* tetragonal Li$_2$SnGeS$_4$ (I-42m): r²SCAN, averaged at 300 K average hole effective mass 0.69 mₑ
* rhombohedral Tl$_2$BaW$_2$O$_8$ (R-3m): r²SCAN, averaged at 300 K average hole effective mass 1.44 mₑ
* hexagonal InGaO$_3$: a calculation of effective masses (r²SCAN on HSE06's structure, without spin-orbit coupling) average hole effective mass 2.64 mₑ, electron density-of-states effective mass 0.23 mₑ, electron effective mass in the lightest direction 0.22 mₑ, heaviest principal electron mass 0.24 mₑ, interband spacing to the next-higher band at the electron band edge 2.34 eV, hole DOS mass 7.90 mₑ
* Ga2GeS4 (P-3m1): r²SCAN+rVV10, averaged at 300 K average hole effective mass 1.37 mₑ
* monoclinic BaTeO$_3$ (P2$_1$/m): r²SCAN, averaged at 300 K average hole effective mass 1.65 mₑ
* orthorhombic CaTeO$_4$ (Pbcn): r²SCAN, averaged at 300 K average hole effective mass 5.11 mₑ
* rhombohedral Mg$_2$ZnTeO$_6$ (R3): a calculation of effective masses (r²SCAN on HSE06's structure, without spin-orbit coupling) average hole effective mass 3.25 mₑ, electron density-of-states effective mass 0.38 mₑ, electron effective mass in the lightest direction 0.36 mₑ, heaviest principal electron mass 0.40 mₑ, interband spacing to the next-higher band at the electron band edge 4.44 eV, hole DOS mass 5.39 mₑ
* trigonal YCuTe$_2$ (P3m1): a calculation of effective masses (r²SCAN on HSE06+D3's structure, without spin-orbit coupling) average hole effective mass 0.43 mₑ, electron density-of-states effective mass 1.44 mₑ, electron effective mass in the lightest direction 0.44 mₑ, heaviest principal electron mass 0.82 mₑ, interband spacing to the next-higher band at the electron band edge 1.99 eV, hole DOS mass 0.94 mₑ
* CaMnZnAs2 (P3m1): r²SCAN, averaged at 300 K average hole effective mass 0.36 mₑ
* distorted perovskite CaHfS$_3$: r²SCAN+rVV10, averaged at 300 K average hole effective mass 0.79 mₑ
* monoclinic Li$_5$BiO$_5$ (C2/m): a calculation of effective masses (r²SCAN on HSE06's structure, without spin-orbit coupling) average hole effective mass 1.37 mₑ, effective hole mass m$_h$* along the direction of smallest mass 0.65 mₑ, largest principal effective mass of holes 4.12 mₑ, hole DOS mass 2.55 mₑ, separation ΔE between the top valence band and the next lower band at the hole band edge 0.63 eV, smallest energy separation to the next band among states near the valence band maximum 0.12 eV
* rhombohedral KInS$_2$ (R-3m): a calculation of effective masses (r²SCAN on HSE06's structure, without spin-orbit coupling) average hole effective mass 0.91 mₑ, electron density-of-states effective mass 0.28 mₑ, electron effective mass in the lightest direction 0.25 mₑ, heaviest principal electron mass 0.35 mₑ, interband spacing to the next-higher band at the electron band edge 2.05 eV, hole DOS mass 5.76 mₑ
* trigonal SrAl$_2$C$_2$ (P-3m1): r²SCAN+rVV10, averaged at 300 K average hole effective mass 0.81 mₑ
* monoclinic MgZn(OH)$_4$ (P2/m): r²SCAN+rVV10, averaged at 300 K average hole effective mass 1.55 mₑ
* Cd2(SO4)S (I-42d): r²SCAN, averaged at 300 K average hole effective mass 5.29 mₑ
* hexagonal YZn$_3$N$_3$ (P6$_3$/mmc): a calculation of effective masses (r²SCAN on HSE06's structure, without spin-orbit coupling) average hole effective mass 0.87 mₑ, electron density-of-states effective mass 0.16 mₑ, electron effective mass in the lightest direction 0.16 mₑ, heaviest principal electron mass 0.19 mₑ, interband spacing to the next-higher band at the electron band edge 1.27 eV, hole DOS mass 1.62 mₑ
* rhombohedral Y$_2$CI$_2$ (R-3m): r²SCAN+D4, averaged at 300 K average hole effective mass 0.79 mₑ
* BaPb2S3 (P-3m1): r²SCAN+rVV10, averaged at 300 K average hole effective mass 0.50 mₑ
* cubic Ca$_3$BiBr$_3$ (Pm-3m): r²SCAN+rVV10, averaged at 300 K average hole effective mass 0.47 mₑ
* trigonal CaSb$_2$O$_6$ (P321): r²SCAN, averaged at 300 K average hole effective mass 12.82 mₑ
* orthorhombic Cu$_7$Ga$_{11}$S$_{20}$ (P222): a calculation of effective masses (r²SCAN on HSE06+D3's structure, without spin-orbit coupling) average hole effective mass 1.30 mₑ, electron density-of-states effective mass 0.25 mₑ, electron effective mass in the lightest direction 0.23 mₑ, heaviest principal electron mass 0.31 mₑ, interband spacing to the next-higher band at the electron band edge 0.76 eV, hole DOS mass 2.12 mₑ
* monoclinic SbBr$_2$Cl (Cc): PBE+D3, averaged at 300 K average hole effective mass 0.51 mₑ
* LuMg2SbO6 (R3): a calculation of effective masses (r²SCAN on HSE06's structure, without spin-orbit coupling) average hole effective mass 4.91 mₑ, electron density-of-states effective mass 0.42 mₑ, electron effective mass in the lightest direction 0.41 mₑ, heaviest principal electron mass 0.45 mₑ, interband spacing to the next-higher band at the electron band edge 3.31 eV, hole DOS mass 12.28 mₑ
* rhombohedral Bi$_2$TeS$_2$ (R3m): r²SCAN+D4, averaged at 300 K average hole effective mass 0.807 mₑ
* tetragonal KAg$_2$SbS$_4$ (I-42m): r²SCAN, averaged at 300 K average hole effective mass 0.68 mₑ
* CaCdI4 (P2/m): r²SCAN+rVV10, averaged at 300 K average hole effective mass 1.29 mₑ
* Tl2LaI5 (P21/m): r²SCAN+rVV10, averaged at 300 K average hole effective mass 0.54 mₑ
* ZnSiAsP (Pmm2): r²SCAN, averaged at 300 K average hole effective mass 0.30 mₑ
* orthorhombic Tl$_2$IBr (Amm2): r²SCAN+rVV10, averaged at 300 K average hole effective mass 0.53 mₑ
* rhombohedral Li$_2$YBiS$_4$ (R-3m): PBE, averaged at 300 K average hole effective mass 1.236 mₑ
* tetragonal GeCl$_2$ (P4$_1$2$_1$2): r²SCAN, averaged at 300 K average hole effective mass 0.58 mₑ
* rhombohedral Sr$_3$PbO$_4$ (R3m): r²SCAN, averaged at 300 K average hole effective mass 0.37 mₑ